First-principles data

Task: estimate the r2SCAN+rVV10 shifted to the HSE06 gap result for C10H10MnN4O10 (space group No. 14).
Answer: long-wavelength refractive index 1.69, high-frequency dielectric constant ε∞ 2.86, real refractive index (589 nm) 1.72, zero-frequency electronic birefringence Δn(0) 0.355, birefringence value (Δn) at λ = 589 nm 0.386 and Abbe coefficient 34

Task: estimate the r2SCAN+U shifted to the HSE06 gap result for strontium calcium chromium fluoride (SrCa2CrF8) (space group No. 47).
Answer: long-wavelength refractive index 1.47, high-frequency dielectric constant ε∞ 2.17, real refractive index (589 nm) 1.48, zero-frequency electronic birefringence Δn(0) 0.024, birefringence value (Δn) at λ = 589 nm 0.025 and Abbe coefficient 100

Q: What does r2SCAN shifted to the HSE06 gap give for rubidium barium plutonium oxide (RbBaPuO4) (space group No. 107)?
A: The long-wavelength refractive index is 1.94, the high-frequency dielectric constant ε∞ is 3.78, the real refractive index (589 nm) is 2.00, the zero-frequency electronic birefringence Δn(0) is 0.135, the birefringence value (Δn) at λ = 589 nm is 0.143 and the Abbe coefficient is 21.

Task: estimate the r2SCAN+rVV10 shifted to the HSE06 gap result for KTaOI4 (space group C2).
Answer: long-wavelength refractive index 2.38, high-frequency dielectric constant ε∞ 5.69, real refractive index (589 nm) 2.87, zero-frequency electronic birefringence Δn(0) 0.328, birefringence value (Δn) at λ = 589 nm 0.861 and lowest photon energy with direct absorption coefficient α_dir ≥ 1 μm⁻¹ 2.17 eV